Simulation summary

| compound | symmetry | case | theory | result |
|---|---|---|---|---|
| Cu$_3$AgP$_8$ | P2$_1$/c | - | r²SCAN | density ρ 4.54 g/cm^3; energy above the convex hull of competing phases 16 meV atom⁻¹; cohesion energy 3.61 eV per atom |
| gallium(III) arsenate (GaAsO$_4$) | P2$_1$/c | - | r²SCAN | bulk modulus B$_0$ 222 GPa |
| YCuO$_2$ | P2/c | - | r²SCAN | average O 1s screening shift 1.40 eV |
| Ba6SrCa2Al6O18 | R-3m | temperature: 600 | r²SCAN | lattice thermal conductivity along [001] at 600 K obtained by solving the BTE with r2SCAN force constants 1.10 W/(m K) |
| CaSb$_2$O$_4$ | C2/m | - | r²SCAN | bulk modulus B$_0$ 25 GPa |
| Hf$_2$TiO$_6$ | P2$_1$/c | - | r²SCAN | magnetization M 0.00 Bohr magnetons per atom |
| SbSe$_2$ | C2/m | - | HSE06 | calculated E$_g$^dir 1.29 eV |
| Mg$_2$Sc$_3$AlS$_8$ | R-3m | - | r²SCAN | density ρ 2.64 g/cm^3; energy above the convex hull of competing phases 27 meV atom⁻¹; cohesion energy 4.92 eV per atom |
| La2NiIrSi2 | Imm2 | - | revTPSS | E$_{form}$ -0.79 eV per atom |
| Ti$_2$Be$_3$Si | P6$_3$/mmc | - | r²SCAN | modulus of elasticity in shear 105 GPa; Young's modulus 253 GPa |
| ordered LiIn$_{0.75}$Al$_{0.25}$Si | P-43m | - | r²SCAN+rVV10 | E$_{form}$ -0.21 eV per atom |
| HfTi$_2$O$_6$ | I4$_1$/amd | gap: G0W0 | the Bethe-Salpeter equation (on r²SCAN's bands) | lowest singlet exciton binding energy from the Bethe–Salpeter equation 0.365 eV; energy of the first bright exciton relative to the lowest singlet exciton 69 meV; singlet–triplet energy gap ΔE$_{ST}$ 19.8 meV |
| lead orthoarsenate (Pb$_3$(AsO$_4$)$_2$) | P2$_1$/c | temperature: 900, bands: hse06, carriers: electrons, doping: 19 | perturbation theory (r²SCAN) | ε$_{inf}$ specified in the AMSET settings 4.4 |
| Li2ScTc3N6 | P63/mcm | - | a learned potential, on a structure that the potential relaxed and DFT didn't | volume after relaxation with a machine-learning interatomic potential instead of DFT 9.36 A^3/atom; MLIP formation energy (MLIP-relaxed structure, no DFT relaxation) -0.581 eV per atom; MLP-predicted formation energy with respect to competing phases for a structure relaxed by the MLP only, without DFT 60 meV atom⁻¹ |
| Cs2Hg2Cd4Te7 | P42nm | - | HSE06 | magnetization M 0.00 Bohr magnetons per atom |
| La$_2$AgSi$_3$ | P-6m2 | - | LDA | bulk modulus B$_0$ 92 GPa |